{"formula": "calcium rhodium arsenide (Ca₂Rh₃As)", "sg": "R3̄m, #166", "xc": "DFT-r2SCAN", "arsenic electric field gradient (Vzz) [×10²¹ V/m²]": -2.50, "EFG asymmetry (As)": 0.00, "magnitude of CQ(As) [MHz]": 18.8, "highest ν_NQR(As) [MHz]": 9.40}
{"formula": "Ni₃Cu₂Zn₄ intermetallic", "sg": "C2/m, #12", "xc": "DFT-r2SCAN", "copper electric field gradient (Vzz) [×10²¹ V/m²]": 3.03, "EFG asymmetry (Cu)": 0.37, "magnitude of CQ(Cu) [MHz]": 16.1, "highest ν_NQR(Cu) [MHz]": 8.23}